{"compound": "Hf4NbFe5", "space_group": "P4/mmm", "system": "spins alternating (100) planes", "method": "PBEsol", "DOS near EF (about ±0.4 eV) [states/eV per atom]": 0.693, "max. atomic spin moment ms [Bohr magnetons]": 0.696, "total energy with respect to the ferromagnetically initialised solution [meV per Fe atom]": 1.65}
{"compound": "Fe7Pd9", "space_group": "I4/mmm", "method": "TM", "remark": "not the ground state", "DOS near EF (about ±0.4 eV) [states/eV per atom]": 0.947, "spin polarisation near the Fermi level [%]": -6.56, "max. atomic spin moment ms [Bohr magnetons]": 2.962}
{"compound": "Pd3Pt3Si8", "space_group": "P2/m", "method": "r²SCAN+rVV10", "DOS near EF (about ±0.4 eV) [states/eV per atom]": 0.314}
{"compound": "MnFe4Pt3Pd4", "space_group": "Pmmm", "method": "optB88-vdW", "remark": "not the ground state", "DOS near EF (about ±0.4 eV) [states/eV per atom]": 0.910, "spin polarisation near the Fermi level [%]": -54.63, "max. atomic spin moment ms [Bohr magnetons]": 3.687}
{"compound": "V2RuIrRh8", "space_group": "C2/m", "method": "r²SCAN+SOC", "DOS near EF (about ±0.4 eV) [states/eV per atom]": 0.886}
{"compound": "TiNbMoCu", "space_group": "Pmmm", "system": "+1.5% biaxial strain in the (001) plane", "method": "LDA", "DOS near EF (about ±0.4 eV) [states/eV per atom]": 0.908}
{"compound": "Zr2Ti2Si3GeTe4", "space_group": "Fmm2", "method": "PBEsol", "remark": "doubtful", "DOS near EF (about ±0.4 eV) [states/eV per atom]": 0.257}
{"compound": "CoNi4Ru2Si4", "space_group": "P3m1", "method": "LDA", "DOS near EF (about ±0.4 eV) [states/eV per atom]": 0.743}
{"compound": "MgCrRh4Ga2", "space_group": "P4/mmm", "method": "PBEsol", "DOS near EF (about ±0.4 eV) [states/eV per atom]": 0.499, "G_Hill [GPa]": 95.95, "polycrystalline Young's modulus (Hill) [GPa]": 247.7, "max. atomic spin moment ms [Bohr magnetons]": 2.401, "ν_VRH": 0.290, "polycrystalline longitudinal sound velocity [km/s]": 5.803}
{"compound": "Mn3Al5", "space_group": "Cmmm", "system": "-0.75% biaxial strain in the (001) plane", "method": "r2SCAN", "DOS near EF (about ±0.4 eV) [states/eV per atom]": 0.368, "max. atomic spin moment ms [Bohr magnetons]": 2.986}
{"compound": "Pt3Ni5Ge3Si5", "space_group": "Cm", "system": "at 9 GPa", "method": "HSE06", "DOS near EF (about ±0.4 eV) [states/eV per atom]": 0.218}
{"compound": "SnPtTe4", "space_group": "Imma", "method": "SCAN", "remark": "doubtful", "DOS near EF (about ±0.4 eV) [states/eV per atom]": 0.359}